Relaxed structures from a DFT study of the aqueous cleavage of the Si-O bond of SiF3-OSi(OH)2F (a cluster model of SiO2) by HF with H3O⁺; 3 further explicit waters, its parts already together

They can include metastable forms and fragments. Learned potentials proposed many of the starting structures.

The products' complex (5 F, 12 H, 7 O and 2 Si atoms, charge +1, singlet), relaxed in B3LYP-D4 in a continuum of water:
26
pbc="F F F"
O -0.305 -2.317 -0.811
Si -1.591 -2.194 0.19
O -1.28 -2.466 1.753
F -2.64 -3.344 -0.185
O -2.221 -0.735 -0.154
Si 0.155 1.379 2.059
F 0.412 -0.153 1.586
F 1.436 2.184 2.619
F -1.266 2.082 1.75
F -0.324 0.915 3.568
O 0.92 -0.384 -2.133
O -0.968 1.264 -1.562
O 0.657 1.953 0.381
O 2.778 0.746 -0.676
H 0.199 -3.147 -0.85
H -0.652 -1.873 2.198
H -1.472 1.851 -2.148
H 0.536 -1.169 -1.635
H 3.443 1.265 -1.159
H 1.703 -0.025 -1.598
H -1.598 0.624 -1.155
H -0.012 1.806 -0.358
H 1.528 1.598 0.038
H -2.907 -0.359 0.421
H 0.191 0.326 -2.071
H 3.276 0.174 -0.067
